## Hf2TiZrN4 (space group P2/m, No. 10)
DFT (PBEsol) results
density of states within about 0.2 eV of the Fermi level: 0.356 states/eV per atom
shear modulus (Hill average): 170.7 GPa
Young's modulus (Hill average): 424.2 GPa
Poisson's ratio (Hill average): 0.242
longitudinal speed of sound in a polycrystal: 6.957 km/s
transverse speed of sound in a polycrystal: 4.057 km/s

## Ti2CuGe (space group P4/mmm, No. 123), -1% biaxial strain in the (001) plane
DFT (PBEsol) results
volume: 14.2 Å³ per atom

## BaNaMg2In2 (space group P-3m1, No. 164)
r2SCAN meta-GGA results
resistivity times mean free path, ρλ (along c): 34.72 10⁻¹⁶ Ω m²

## Ni2AuAg3 (space group P4/mmm, No. 123)
HSE06 hybrid DFT results
remark: doubtful
lowest optical phonon at the zone centre (negative if imaginary): 55.62 cm⁻¹

## BiAsTe3 (space group P2_1/m, No. 11)
PET-OMAD-S (machine-learned potential) results
remark: without LO-TO splitting
highest zone-center phonon frequency: 189 cm⁻¹

## BaZn (space group P4/mmm), on the lattice of BaMg
AM05 results
density of states within about 0.2 eV of the Fermi level: 0.841 states/eV per atom
mean Fermi velocity: 5.450 10⁵ m/s

## Ba2SrBr6 (space group P-62m, No. 189)
DFT (PBEsol) results
elastic Debye temperature: 182.2 K

## LuAlBr2Cl4 (space group P1, No. 1)
rVV10 results
mean electron effective mass: 0.67 electron masses